Calculated properties

gas-phase dissociation Al(OiPr)2 → Al(OiPr) + OiPr by PBE0-D3(BJ)//ωB97X-D3(BJ) (remark: not checked against measurements) → bond strength (BDE, 0 K) 2.73 eV
removal of one hydrogen atom from an isolated C3H6 molecule to leave CH3CCH2, parent molecule: propene by PBE0-D3(BJ)//ωB97X-D3(BJ) (remark: not checked against measurements) → bond strength (BDE, 0 K) 4.39 eV
removal of one oxygen atom from an isolated SnOI molecule to leave SnI by ωB97M-V//ωB97X-D3(BJ) (remark: not checked against measurements) → bond strength (BDE, 0 K) 3.33 eV
the gas-phase dissociation As(OEt) → As + OEt by r2SCAN-D4//ωB97X-D3(BJ) (remark: not checked against measurements; a structure keeps a stray imaginary mode) → bond strength (BDE, 0 K) 2.64 eV
gas-phase dissociation SnMe3I → SnMe3 + I by r2SCAN-D4//ωB97X-D3(BJ) (remark: not checked against measurements) → bond strength (BDE, 0 K) 3.01 eV
removal of one hydrogen atom from an isolated RuO2H2 molecule to leave RuO2H by PBE0-D3(BJ)//ωB97X-D3(BJ) (remark: not checked against measurements) → bond strength (BDE, 0 K) 2.89 eV
gas-phase dissociation GeMe3(Me-amd) → GeMe2(Me-amd) + CH3, Me-amd: N,N'-dimethylacetamidinato by r2SCAN-D4//ωB97X-D3(BJ) (remark: not checked against measurements) → bond strength (BDE, 0 K) 3.10 eV
AsH2 + SiH3 dissociation channel of the isolated AsH2(SiH3) molecule by r2SCAN-D4//ωB97X-D3(BJ) (remark: not checked against measurements) → bond strength (BDE, 0 K) 2.62 eV
removal of one bromine atom from an isolated CFBr molecule to leave CF by ωB97M-V//ωB97X-D3(BJ) (remark: not checked against measurements) → bond strength (BDE, 0 K) 2.65 eV
gas-phase dissociation Hhfac → CF3C(O)CHC(CF2)OH + F, parent molecule: hexafluoroacetylacetone (enol) by ωB97M-V//ωB97X-D3(BJ) (remark: not checked against measurements) → bond strength (BDE, 0 K) 4.82 eV
the gas-phase dissociation AlH2 → AlH + H by CCSD(T)//ωB97X-D3(BJ) (remark: not checked against measurements) → bond strength (BDE, 0 K) 2.03 eV
removal of one hydrogen atom from an isolated MoO2H molecule to leave MoO2 by CCSD(T)//ωB97X-D3(BJ) (remark: not checked against measurements; some of this molecule's thresholds have a large triples correction) → bond strength (BDE, 0 K) 3.06 eV
gas-phase dissociation GeH2Ph → GeHPh + H by r2SCAN-D4//ωB97X-D3(BJ) (remark: not checked against measurements) → bond strength (BDE, 0 K) 2.44 eV
the gas-phase dissociation BHFCl → BFCl + H by PBE0-D3(BJ)//ωB97X-D3(BJ) (remark: not checked against measurements) → bond strength (BDE, 0 K) 4.34 eV
removal of one hydrogen atom from an isolated GaH2(NH2) molecule to leave GaH(NH2) by ωB97M-V//ωB97X-D3(BJ) (remark: not checked against measurements) → bond strength (BDE, 0 K) 3.47 eV
the gas-phase dissociation SiMe3(tBu) → SiMe3 + tBu by B2GP-PLYP-D3(BJ)//ωB97X-D3(BJ) (remark: not checked against measurements) → bond strength (BDE, 0 K) 3.47 eV
gas-phase dissociation GeMe(NH2)3 → GeMe(NH2)2 + NH2 by B2GP-PLYP-D3(BJ)//ωB97X-D3(BJ) (remark: not checked against measurements) → bond strength (BDE, 0 K) 3.74 eV
the gas-phase dissociation tBuSH → (CH3)2CSH + CH3, parent molecule: tert-butanethiol by B2GP-PLYP-D3(BJ)//ωB97X-D3(BJ) (remark: not checked against measurements) → bond strength (BDE, 0 K) 3.40 eV
gas-phase dissociation MoEtCl → MoEt + Cl by B2GP-PLYP-D3(BJ)//ωB97X-D3(BJ) (remark: not checked against measurements) → bond strength (BDE, 0 K) 4.45 eV
gas-phase dissociation MoCp2(NH2)2 → MoCp(NH2)2 + Cp by ωB97M-V//ωB97X-D3(BJ) (remark: not checked against measurements; a ground state's spin is unsure) → bond strength (BDE, 0 K) 2.32 eV
ScCl3 + C2H4 dissociation channel of the isolated ScCl3(C2H4) molecule by CCSD(T)//ωB97X-D3(BJ) (remark: not checked against measurements) → bond strength (BDE, 0 K) 0.88 eV
the gas-phase dissociation MoOFCl → MoOCl + F by ωB97M-V//ωB97X-D3(BJ) (remark: not checked against measurements) → bond strength (BDE, 0 K) 5.64 eV
the gas-phase dissociation Rh(iPr-amd)(CO)2 → Rh(iPr-amd)(CO) + CO, iPr-amd: N,N'-diisopropylacetamidinato by B2GP-PLYP-D3(BJ)//ωB97X-D3(BJ) (remark: not checked against measurements) → bond strength (BDE, 0 K) 2.42 eV
the gas-phase dissociation InMe3(PMe3) → InMe3 + PMe3 by r2SCAN-D4//ωB97X-D3(BJ) (remark: not checked against measurements) → bond strength (BDE, 0 K) 0.76 eV